First-principles data

At the r²SCAN level, an O atom (bonded to 1 Ga and 2 Zn; 3.59 Å from the defect) at an O vacancy holding one H (charge -1; as H on metal; the missing O was bonded to 1 Ga and 3 Zn; nearest metals Zn at 1.8 Å, Zn at 1.9 Å, Zn at 1.9 Å, Ga at 2.3 Å and Zn at 3.2 Å) in gallium zinc oxide (amorphous, 1 Ga per 2 Zn) (remark: such values missed their lab check; a learned potential made the glass; metals trap two of the electrons, and in HSE06 such forms are almost never as stable as charge +1; the sign means little, as η is near 1) shows a ¹⁷O quadrupole coupling C_Q (eQV_zz/h) of 3.72 MHz and an asymmetry ηQ of the quadrupole coupling tensor of 0.94.